Computed values

Formula  System  Method  Remark  Result
unsupported 6-cation-layer ZrO2 (001) slab cleaved from the tetragonal P42/nmc phase  reference cell for hkl: 3.6 × 3.6 × 5.2 Å, adsorbate loading per face: 1 HF per 26 Å²  one-shot HSE06 on r²SCAN+rVV10 orbitals and geometries  not checked against measurements; the film left that phase as it relaxed, and what it became depends on the search  slab energy in excess of the bulk crystal and free HF at 0 K, divided by the total area of both surfaces -0.065 J m-2; formation energy relative to monoclinic P21/c bulk and gas-phase HF at 0 K 79.1 meV per cation; binding energy per adsorbed HF relative to the pristine film (negative for favorable binding) -2.152 eV
a free-standing (101) film of 8 cation layers cut from polar orthorhombic (Pca21) HfO2  polar axis c, with 3 × (O replaced by 2 F) on each face per 36 Å² cell  one-shot HSE06 on r²SCAN+rVV10 orbitals and geometries  not checked against measurements; includes the effect of the field from its faces' net charge; it may have no barrier to the lower form; only metastable  surface excess energy per unit area, averaged over the top and bottom surfaces and referenced to the crystal and free HF and H2O at 0 K -0.686 J m-2; energy with respect to the bulk monoclinic (P21/c) phase and isolated HF and H2O molecules at 0 K -122.9 meV per cation; total-energy change per oxygen atom of the bare film replaced by 2 F, with uptake of HF and release of H2O (exothermic if negative) -1.982 eV
freestanding (001)-oriented Hf0.5Zr0.5O2 thin film 8 cation layers thick, cut from the ferroelectric orthorhombic Pca2_1 phase  polar along c, alternating Hf/Zr cation planes, lateral lattice relaxed (areas as cut), bare surfaces named after the polarization direction as cut  LDA on r²SCAN+rVV10 geometries  not checked against measurements; the film left that phase as it relaxed, and what it became depends on the search  surface excess energy per unit area relative to the parent crystal, averaged over both sides 1.283 J m-2; relative energy ΔE referenced to monoclinic P21/c bulk 308.6 meV per cation; vacuum level step across the film (positive-polarization side minus negative-polarization side) 0.01 eV